First-principles data

crystal & symmetry & theory & mixing enthalpy with respect to I4mm Cs$_{2}$WOBr$_{5}$ and I4mm Cs$_{2}$WOCl$_{5}$ [meV atom⁻¹] \\
\hline
WCs$_{2}$OBrCl$_{4}$ & I4mm & DFT-PBEsol & 3.726 \\